Crystal	Space group	System	Method	S (600 K, doping 1e+18 cm⁻³) [uV/K]	S (600 K, doping 1e+19 cm⁻³) [uV/K]	S (600 K, doping 1e+20 cm⁻³) [uV/K]	S (600 K, doping 1e+21 cm⁻³) [uV/K]
Al2GeTe	I-42d	electrons	r2SCAN+SOC	-578	-381	-195	-69